Relaxed structures from a DFT study of CH3CH2O adsorbed on Mo(110) precovered with 5.3 I per nm²

They can include metastable forms and reference structures, such as a clean host or a free molecule. Learned potentials proposed many of the starting structures, and made any amorphous part.

A slab (C2H5I6Mo64O), relaxed in rev-vdW-DF2 with the first 32 atoms held:
78
Lattice="10.9074 0 0 -3.6358 10.2836 0 0 0 25" pbc="T T F"
Mo 0 0 6
Mo 2.727 0 6
Mo 5.454 0 6
Mo 8.181 0 6
Mo -0.909 2.571 6
Mo 1.818 2.571 6
Mo 4.545 2.571 6
Mo 7.272 2.571 6
Mo -1.818 5.142 6
Mo 0.909 5.142 6
Mo 3.636 5.142 6
Mo 6.363 5.142 6
Mo -2.727 7.713 6
Mo 0 7.713 6
Mo 2.727 7.713 6
Mo 5.454 7.713 6
Mo 0.909 1.285 8.226
Mo 3.636 1.285 8.226
Mo 6.363 1.285 8.226
Mo 9.089 1.285 8.226
Mo 0 3.856 8.226
Mo 2.727 3.856 8.226
Mo 5.454 3.856 8.226
Mo 8.181 3.856 8.226
Mo -0.909 6.427 8.226
Mo 1.818 6.427 8.226
Mo 4.545 6.427 8.226
Mo 7.272 6.427 8.226
Mo -1.818 8.998 8.226
Mo 0.909 8.998 8.226
Mo 3.636 8.998 8.226
Mo 6.363 8.998 8.226
Mo 7.272 2.588 10.42
Mo 6.354 5.128 10.43
Mo 3.637 5.156 10.444
Mo -0.003 7.691 10.433
Mo 2.733 0.018 10.466
Mo 5.454 0.003 10.46
Mo -0.902 2.556 10.46
Mo 1.829 2.568 10.466
Mo 4.532 2.56 10.462
Mo -1.816 5.137 10.459
Mo 0.908 5.141 10.471
Mo 2.731 7.715 10.484
Mo 5.456 7.716 10.461
Mo 8.171 7.709 10.465
Mo 4.559 10.28 10.466
Mo 7.27 10.273 10.491
Mo 6.399 1.245 12.568
Mo 9.003 1.36 12.596
Mo 2.766 3.838 12.581
Mo 8.215 3.808 12.63
Mo -0.02 3.896 12.634
Mo 5.448 3.889 12.611
Mo -0.902 6.443 12.616
Mo 4.604 6.382 12.598
Mo 7.258 6.467 12.595
Mo -1.757 8.941 12.608
Mo 0.863 9.003 12.579
Mo 0.931 1.297 12.697
Mo 3.626 1.272 12.729
Mo 1.815 6.431 12.698
Mo 3.659 8.944 12.673
Mo 6.359 9.067 12.74
O 10.232 0.6 14.088
I 5.236 0.116 14.898
I 2.362 2.452 14.993
I 0.039 5.463 15.047
I 3.58 7.138 15.02
I 7.835 7.959 14.95
I 6.83 4.062 15.069
C 10.162 0.901 15.514
H -0.644 1.995 15.601
H 8.014 0.948 15.709
H 0.134 0.428 15.978
H 5.106 9.626 16.012
C 8.878 0.426 16.143
H 8.908 0.646 17.222

A slab (C2H5I6Mo64O), relaxed in rev-vdW-DF2 with the first 32 atoms held:
78
Lattice="10.9074 0 0 -3.6358 10.2836 0 0 0 25" pbc="T T F"
Mo 0 0 6
Mo 2.727 0 6
Mo 5.454 0 6
Mo 8.181 0 6
Mo -0.909 2.571 6
Mo 1.818 2.571 6
Mo 4.545 2.571 6
Mo 7.272 2.571 6
Mo -1.818 5.142 6
Mo 0.909 5.142 6
Mo 3.636 5.142 6
Mo 6.363 5.142 6
Mo -2.727 7.713 6
Mo 0 7.713 6
Mo 2.727 7.713 6
Mo 5.454 7.713 6
Mo 0.909 1.285 8.226
Mo 3.636 1.285 8.226
Mo 6.363 1.285 8.226
Mo 9.089 1.285 8.226
Mo 0 3.856 8.226
Mo 2.727 3.856 8.226
Mo 5.454 3.856 8.226
Mo 8.181 3.856 8.226
Mo -0.909 6.427 8.226
Mo 1.818 6.427 8.226
Mo 4.545 6.427 8.226
Mo 7.272 6.427 8.226
Mo -1.818 8.998 8.226
Mo 0.909 8.998 8.226
Mo 3.636 8.998 8.226
Mo 6.363 8.998 8.226
Mo 4.555 2.559 10.448
Mo 7.255 2.564 10.441
Mo 9.991 2.585 10.419
Mo -2.717 7.697 10.421
Mo 0.009 7.723 10.428
Mo 8.182 0.001 10.464
Mo 1.815 2.572 10.485
Mo -1.816 5.143 10.451
Mo 0.908 5.133 10.482
Mo 3.652 5.142 10.471
Mo 6.371 5.151 10.492
Mo 2.708 7.719 10.453
Mo 5.457 7.708 10.497
Mo -3.636 10.282 10.482
Mo -0.911 10.282 10.456
Mo 1.821 10.282 10.467
Mo 8.27 3.777 12.549
Mo -0.968 6.478 12.533
Mo 6.371 1.294 12.566
Mo 9.062 1.299 12.645
Mo 0.834 1.354 12.577
Mo 2.803 3.837 12.597
Mo 4.483 6.455 12.589
Mo 6.451 8.905 12.597
Mo -1.799 8.974 12.645
Mo 0.886 9.009 12.559
Mo 3.642 1.281 12.716
Mo 0.03 3.865 12.732
Mo 5.441 3.882 12.749
Mo 1.846 6.424 12.681
Mo 3.646 8.975 12.742
Mo 7.23 6.407 12.787
O 5.636 5.631 14.155
I 1.957 0.293 14.947
I 8.981 5.243 14.863
I 5.325 9.987 14.949
I 5.418 2.139 15.036
I 1.869 8.218 15.011
I 1.68 4.26 15.084
H 4.293 6.632 15.374
C 5.097 5.888 15.498
H 4.64 4.946 15.834
H 6.682 7.247 16.082
C 6.118 6.394 16.489
H 6.822 5.611 16.798
H 5.579 6.739 17.385

A slab (C2H5I6Mo64O), relaxed in rev-vdW-DF2 with the first 32 atoms held:
78
Lattice="10.9074 0 0 -3.6358 10.2836 0 0 0 25" pbc="T T F"
Mo 0 0 6
Mo 2.727 0 6
Mo 5.454 0 6
Mo 8.181 0 6
Mo -0.909 2.571 6
Mo 1.818 2.571 6
Mo 4.545 2.571 6
Mo 7.272 2.571 6
Mo -1.818 5.142 6
Mo 0.909 5.142 6
Mo 3.636 5.142 6
Mo 6.363 5.142 6
Mo -2.727 7.713 6
Mo 0 7.713 6
Mo 2.727 7.713 6
Mo 5.454 7.713 6
Mo 0.909 1.285 8.226
Mo 3.636 1.285 8.226
Mo 6.363 1.285 8.226
Mo 9.089 1.285 8.226
Mo 0 3.856 8.226
Mo 2.727 3.856 8.226
Mo 5.454 3.856 8.226
Mo 8.181 3.856 8.226
Mo -0.909 6.427 8.226
Mo 1.818 6.427 8.226
Mo 4.545 6.427 8.226
Mo 7.272 6.427 8.226
Mo -1.818 8.998 8.226
Mo 0.909 8.998 8.226
Mo 3.636 8.998 8.226
Mo 6.363 8.998 8.226
Mo 10.904 0.001 10.427
Mo 7.285 2.582 10.439
Mo 6.343 5.135 10.444
Mo -0.017 7.696 10.439
Mo 2.732 0.025 10.454
Mo 5.453 0.008 10.451
Mo 1.821 2.561 10.463
Mo 4.542 2.569 10.451
Mo 9.998 2.551 10.453
Mo 0.902 5.142 10.466
Mo 3.631 5.131 10.461
Mo -1.808 5.152 10.459
Mo -2.723 7.717 10.462
Mo 2.761 7.718 10.467
Mo 5.447 7.731 10.507
Mo 4.554 10.263 10.499
Mo -1.858 8.982 12.549
Mo 9.192 1.249 12.641
Mo 0.872 1.312 12.646
Mo 6.305 1.302 12.57
Mo 5.521 3.817 12.61
Mo 0.035 3.878 12.583
Mo 2.793 3.878 12.604
Mo 8.126 3.864 12.633
Mo 7.347 6.336 12.563
Mo 1.807 6.445 12.59
Mo 0.907 8.986 12.556
Mo 3.611 1.254 12.684
Mo -0.908 6.446 12.738
Mo 4.503 6.433 12.744
Mo 3.592 9.006 12.707
Mo 6.332 9.013 12.718
O 4.912 8.115 14.135
I 0.622 5.415 14.948
I -2.536 7.557 14.922
I 1.937 10.111 14.918
I 4.43 4.588 15.006
I 8.65 2.624 15.073
I 2.026 1.348 15.159
C 4.881 8.056 15.593
H 5.538 7.22 15.878
H 3.848 7.793 15.876
H 6.337 9.638 15.9
H 4.645 10.168 16.04
C 5.334 9.34 16.243
H 5.375 9.186 17.333

A slab (C2H5I6Mo64O), relaxed in rev-vdW-DF2 with the first 32 atoms held:
78
Lattice="10.9074 0 0 -3.6358 10.2836 0 0 0 25" pbc="T T F"
Mo 0 0 6
Mo 2.727 0 6
Mo 5.454 0 6
Mo 8.181 0 6
Mo -0.909 2.571 6
Mo 1.818 2.571 6
Mo 4.545 2.571 6
Mo 7.272 2.571 6
Mo -1.818 5.142 6
Mo 0.909 5.142 6
Mo 3.636 5.142 6
Mo 6.363 5.142 6
Mo -2.727 7.713 6
Mo 0 7.713 6
Mo 2.727 7.713 6
Mo 5.454 7.713 6
Mo 0.909 1.285 8.226
Mo 3.636 1.285 8.226
Mo 6.363 1.285 8.226
Mo 9.089 1.285 8.226
Mo 0 3.856 8.226
Mo 2.727 3.856 8.226
Mo 5.454 3.856 8.226
Mo 8.181 3.856 8.226
Mo -0.909 6.427 8.226
Mo 1.818 6.427 8.226
Mo 4.545 6.427 8.226
Mo 7.272 6.427 8.226
Mo -1.818 8.998 8.226
Mo 0.909 8.998 8.226
Mo 3.636 8.998 8.226
Mo 6.363 8.998 8.226
Mo 0.915 5.127 10.443
Mo -1.816 5.152 10.444
Mo 0.012 7.719 10.433
Mo 5.444 7.72 10.414
Mo 4.551 10.282 10.445
Mo 2.713 0.009 10.465
Mo 5.417 0.011 10.478
Mo -0.908 2.57 10.478
Mo 1.848 2.554 10.508
Mo 4.538 2.567 10.451
Mo 7.271 2.57 10.459
Mo 3.647 5.146 10.46
Mo 6.37 5.141 10.483
Mo 2.738 7.708 10.463
Mo 8.174 7.715 10.468
Mo 7.266 10.276 10.454
Mo 6.354 1.334 12.585
Mo 9.126 1.262 12.595
Mo 5.454 3.845 12.62
Mo -0.042 3.89 12.578
Mo 2.75 3.854 12.642
Mo -0.887 6.416 12.612
Mo 1.809 6.44 12.589
Mo 7.218 6.465 12.565
Mo 3.693 8.934 12.603
Mo -1.751 8.97 12.589
Mo 0.853 9.021 12.601
Mo 6.31 9.024 12.634
Mo 0.908 1.269 12.704
Mo 8.181 3.856 12.735
Mo 4.543 6.402 12.652
Mo 3.718 1.259 12.935
O 3.802 1.155 14.801
I 8.613 5.757 14.929
I 2.151 8.098 14.929
I -3.158 9.623 14.946
I 7.83 1.943 14.961
I 1.117 3.203 14.969
I 4.72 4.981 15.091
H 5.306 0.765 16.124
C 4.289 1.196 16.122
H 4.377 2.257 16.424
H -0.345 9.669 16.778
C 3.391 0.436 17.084
H 2.389 0.887 17.132
H 3.832 0.466 18.092

A slab (C2H5I6Mo64O), relaxed in rev-vdW-DF2 with the first 32 atoms held:
78
Lattice="10.9074 0 0 -3.6358 10.2836 0 0 0 25" pbc="T T F"
Mo 0 0 6
Mo 2.727 0 6
Mo 5.454 0 6
Mo 8.181 0 6
Mo -0.909 2.571 6
Mo 1.818 2.571 6
Mo 4.545 2.571 6
Mo 7.272 2.571 6
Mo -1.818 5.142 6
Mo 0.909 5.142 6
Mo 3.636 5.142 6
Mo 6.363 5.142 6
Mo -2.727 7.713 6
Mo 0 7.713 6
Mo 2.727 7.713 6
Mo 5.454 7.713 6
Mo 0.909 1.285 8.226
Mo 3.636 1.285 8.226
Mo 6.363 1.285 8.226
Mo 9.089 1.285 8.226
Mo 0 3.856 8.226
Mo 2.727 3.856 8.226
Mo 5.454 3.856 8.226
Mo 8.181 3.856 8.226
Mo -0.909 6.427 8.226
Mo 1.818 6.427 8.226
Mo 4.545 6.427 8.226
Mo 7.272 6.427 8.226
Mo -1.818 8.998 8.226
Mo 0.909 8.998 8.226
Mo 3.636 8.998 8.226
Mo 6.363 8.998 8.226
Mo 4.556 2.553 10.441
Mo 7.262 2.573 10.444
Mo 9.991 2.587 10.409
Mo -2.719 7.697 10.426
Mo 0.011 7.717 10.435
Mo 8.185 0.001 10.458
Mo 1.821 2.567 10.478
Mo 0.91 5.137 10.476
Mo 3.648 5.144 10.478
Mo 9.087 5.145 10.459
Mo 6.368 5.151 10.5
Mo 2.708 7.722 10.454
Mo 5.455 7.707 10.502
Mo -0.913 10.277 10.453
Mo 1.821 10.282 10.468
Mo 7.27 10.28 10.477
Mo -0.976 6.463 12.549
Mo 0.841 1.347 12.566
Mo 6.381 1.29 12.555
Mo 9.065 1.321 12.628
Mo 2.81 3.819 12.592
Mo 8.297 3.797 12.58
Mo 4.457 6.468 12.609
Mo 6.441 8.912 12.605
Mo -1.806 8.972 12.642
Mo 0.885 9.001 12.556
Mo 3.639 1.279 12.722
Mo 0.045 3.859 12.684
Mo 5.446 3.867 12.733
Mo 1.834 6.41 12.714
Mo 3.655 8.976 12.75
Mo 7.214 6.419 12.796
O 5.623 5.577 14.131
I 1.941 0.294 14.946
I 8.861 5.401 14.928
I 5.331 10.104 14.937
I 5.365 2.057 15.005
I 1.627 4.346 15.04
I 1.902 8.242 15.007
C 5.433 5.48 15.574
H 4.448 5.012 15.728
H 6.205 4.786 15.939
H 4.692 7.465 15.987
H 6.473 7.316 16.062
C 5.521 6.808 16.277
H 5.458 6.633 17.363

A slab (I6Mo64), relaxed in rev-vdW-DF2 with the first 32 atoms held:
70
Lattice="10.9074 0 0 -3.6358 10.2836 0 0 0 25" pbc="T T F"
Mo 0 0 6
Mo 2.727 0 6
Mo 5.454 0 6
Mo 8.181 0 6
Mo -0.909 2.571 6
Mo 1.818 2.571 6
Mo 4.545 2.571 6
Mo 7.272 2.571 6
Mo -1.818 5.142 6
Mo 0.909 5.142 6
Mo 3.636 5.142 6
Mo 6.363 5.142 6
Mo -2.727 7.713 6
Mo 0 7.713 6
Mo 2.727 7.713 6
Mo 5.454 7.713 6
Mo 0.909 1.285 8.226
Mo 3.636 1.285 8.226
Mo 6.363 1.285 8.226
Mo 9.089 1.285 8.226
Mo 0 3.856 8.226
Mo 2.727 3.856 8.226
Mo 5.454 3.856 8.226
Mo 8.181 3.856 8.226
Mo -0.909 6.427 8.226
Mo 1.818 6.427 8.226
Mo 4.545 6.427 8.226
Mo 7.272 6.427 8.226
Mo -1.818 8.998 8.226
Mo 0.909 8.998 8.226
Mo 3.636 8.998 8.226
Mo 6.363 8.998 8.226
Mo 9.986 2.576 10.417
Mo 6.367 5.154 10.449
Mo 8.181 7.694 10.44
Mo 5.455 0.003 10.486
Mo 8.186 0.006 10.46
Mo 1.826 2.565 10.479
Mo 4.555 2.572 10.457
Mo 7.275 2.565 10.45
Mo -1.812 5.134 10.469
Mo 0.909 5.135 10.467
Mo 3.633 5.156 10.466
Mo 0.013 7.711 10.455
Mo 2.709 7.724 10.473
Mo 5.437 7.716 10.476
Mo -0.911 10.277 10.453
Mo 7.268 10.282 10.469
Mo 0.85 1.337 12.57
Mo 6.403 1.27 12.601
Mo 9.054 1.319 12.643
Mo 8.255 3.833 12.603
Mo 0.027 3.855 12.645
Mo 2.775 3.851 12.615
Mo 5.418 3.886 12.614
Mo -0.943 6.437 12.598
Mo 4.567 6.389 12.598
Mo 7.199 6.457 12.646
Mo 6.421 8.929 12.606
Mo -1.806 8.986 12.624
Mo 0.877 9.012 12.592
Mo 3.64 1.292 12.733
Mo 1.806 6.409 12.712
Mo 3.644 9.001 12.729
I 2.008 0.292 14.929
I 8.505 5.543 14.938
I 5.331 2.315 14.966
I 1.486 4.387 15.023
I 1.986 8.213 14.991
I 5.373 10.019 14.966
